Within r2SCAN+rVV10, triclinic C14H12CuN2O8S2 in No. 2 is found to have a bulk over shear modulus of 2.03, a longitudinal sound speed of 3.80 km/s, a transverse sound speed of 2.07 km/s, a mean sound speed of 2.31 km/s, a Debye temperature of 323 K and a minimum lattice thermal conductivity of 0.97 W/(m K).

monoclinic Cu4Y4K2S9 in No. 12 was studied in r²SCAN, where its hole mass (along b) equals 0.59 m_e, its hole mass (at 7° from [10−1]) equals 2.0 m_e and its hole mass (at 2° from [101]) equals 2.7 m_e.

MgPd2In6 in C2/m was studied in r²SCAN, where its colour CIELAB (L*) equals 89, its colour CIELAB (a*) equals 1, its colour CIELAB (b*) equals 1 and its colour CIELAB (C*) equals 1.

cubic NpSi3 in No. 221 was studied in r²SCAN, where its colour CIELAB (L*) equals 86, its colour CIELAB (a*) equals 0.00, its colour CIELAB (b*) equals 9 and its colour CIELAB (C*) equals 9.

tetragonal CuCmOS in No. 129 was studied in r²SCAN, where its hole mass (in the ab plane) equals 0.98 m_e and its hole mass (along c) equals 7.0 m_e.

monoclinic CdTlAsTe3 in No. 11 was studied in r2SCAN+rVV10, where its mean Bader charge (Tl) equals 0.47 e, its mean Bader charge (Cd) equals 0.53 e, its mean Bader charge (As) equals 0.22 e and its mean Bader charge (Te) equals -0.41 e.

Within r2SCAN+rVV10, triclinic In2HgRb2I6 in No. 2 is found to have a computed band gap of 2.03 eV.

Within r²SCAN, tetragonal MnVYGe2 in No. 119 is found to have an interband ε2 (3 eV) of 13 and an interband ε2 (5 eV) of 8.4.

monoclinic Sc5GeS5 in No. 12 was studied in r²SCAN, where its elastic constant (C46) equals -1.0 GPa.

Within r²SCAN, monoclinic Zn3RhSr3 in No. 12 is found to have a nearest neighbours (Rh–Zn) of 2.53 Å, a nearest neighbours (Zn–Zn) of 2.65 Å and a nearest neighbours (Sr–Zn) of 3.14 Å.

Within r2SCAN+U, ScHfWO6 in P42nm is found to have an electron mass (in the ab plane) of 4.3 m_e and an electron mass (along c) of 1.8 m_e.

Within r²SCAN, orthorhombic Ga9In3Cu2 in No. 71 is found to have a states at the Fermi level per eV per atom of its element (Cu 3d) of 0.096, a states at the Fermi level per eV per atom of its element (In 5s) of 0.17, a states at the Fermi level per eV per atom of its element (In 5p) of 0.21, a states at the Fermi level per eV per atom of its element (Ga 4s) of 0.084 and a states at the Fermi level per eV per atom of its element (Ga 4p) of 0.27.

monoclinic PaIBr6 in No. 12 was studied in r2SCAN+rVV10, where its formation energy equals -1.15 eV/atom.

Within r²SCAN, cubic Ni2Ta4N in No. 227 is found to have a quadrupole coupling size (N) of 0.082 MHz and a highest NQR line (N) of 0.061 MHz.

monoclinic MoLiP2O7 in No. 4 was studied in r2SCAN+U, where its magnetisation equals 0.25 T.

triclinic C13H10CdFNO5 in No. 2 was studied in r2SCAN+rVV10, where its elastic constant (C24) equals -2.4 GPa, its elastic constant (C25) equals -2.3 GPa, its elastic constant (C26) equals 1.7 GPa, its elastic constant (C34) equals -3.1 GPa, its elastic constant (C35) equals -2.0 GPa and its elastic constant (C36) equals 0.9 GPa.

B-Ta2O5 was studied in r2SCAN + spin-orbit coupling, where its valence spin splitting equals 0.00 meV, its valence spin splitting coefficient α equals 0.00 eV Å, its conduction spin splitting equals 0.00 meV and its conduction spin splitting coefficient α equals 0.00 eV Å.

Within r2SCAN+rVV10, Ba2SiS in Cmcm is found to have a volume of 32.5 Å³/atom.

Within r²SCAN, orthorhombic SnCdKRb in No. 38 is found to have an electron mass (along a) of 0.31 m_e, an electron mass (along b) of 0.62 m_e and an electron mass (along c) of 1.6 m_e.

monoclinic MoNb2Mg2O8 in No. 15 was studied in r2SCAN+U, where its computed least direct gap equals 0.78 eV.

Within r²SCAN, hexagonal BiPt2Te in No. 187 is found to have a states at Fermi level with spin-orbit coupling of 0.60 per eV per atom.

Within HSE, tetragonal AuCa2LiN2 in No. 136 is found to have a computed least direct gap of 1.75 eV, a computed band gap with spin-orbit coupling of 1.60 eV and a computed least direct gap with spin-orbit coupling of 1.60 eV.

orthorhombic CuTlFrF6 in No. 74 was studied in r2SCAN shifted to the HSE06 gap, where its refractive index at long wavelengths equals 1.59, its electronic permittivity equals 2.53, its refractive index at 589 nm equals 1.62, its birefringence at long wavelengths equals 0.056, its birefringence at 589 nm equals 0.054 and its Abbe number equals 24.

Within r²SCAN, tetragonal Co4Fe2Ge2C in No. 139 is found to have an electrons per atom (filled shells, Fe 3d) of 6.6, a band centre from the Fermi level (filled shells, Fe 3d) of -3.49 eV, an electrons per atom (filled shells, Co 3d) of 7.8, a band centre from the Fermi level (filled shells, Co 3d) of -2.62 eV, an electrons per atom (filled shells, Ge 4s) of 1.5 and a band centre from the Fermi level (filled shells, Ge 4s) of -10.11 eV.

Within r2SCAN+rVV10, rhombohedral Bi2PbSe2S2 in No. 166 is found to have a mean Bader basin volume (Pb) of 24.1 Å³, a mean Bader basin volume (Bi) of 23.6 Å³, a mean Bader basin volume (Se) of 33.4 Å³ and a mean Bader basin volume (S) of 27.2 Å³.

Within r2SCAN+rVV10, monoclinic Pd2AgTe4 in No. 10 (remark: metallic, and in good metals electrons carry most of the heat) is found to have a bulk over shear modulus of 3.22, a longitudinal sound speed of 3.38 km/s, a transverse sound speed of 1.59 km/s, a mean sound speed of 1.78 km/s, a Debye temperature of 183 K and a minimum lattice thermal conductivity of 0.43 W/(m K).

Within r²SCAN, rhombohedral Sc8CN3S3 in No. 166 is found to have a states at the Fermi level of 0.38 per eV per atom.

Tl3PmTb2S6 in C2/m was studied in r2SCAN+rVV10 shifted to the HSE06 gap (remark: 4f levels left out), where its computed onset above band gap equals 0.86 eV, its onset of direct absorption at 10 per μm equals 3.70 eV, its direct absorption at 589 nm equals 0.00 per μm and its efficiency of an ideal solar cell 0.5 μm thick by direct absorption equals 2.6 %.

Within r²SCAN, monoclinic PbRb2Si2O7 in No. 15 is found to have an energy above hull of 9 meV/atom, a cohesive energy of 5.09 eV/atom, a density of 5.24 g/cm³ and a formation energy with spin-orbit coupling of -2.273 eV/atom.

orthorhombic Y3TeO7 in No. 63 was studied in r²SCAN, where its colour CIELAB (L*) equals 44, its colour CIELAB (a*) equals -1, its colour CIELAB (b*) equals -5 and its colour CIELAB (C*) equals 5.

cubic Sn2NiLa6 in No. 225 was studied in r²SCAN, where its interband ε2 (3 eV) equals 14 and its interband ε2 (5 eV) equals 7.1.

Within r2SCAN+rVV10, monoclinic C11H10N2O in No. 9 is found to have an electron mass (along c) of 7.3 m_e, an electron mass (along b) of 16 m_e and an electron mass (normal to the bc plane) of 44 m_e.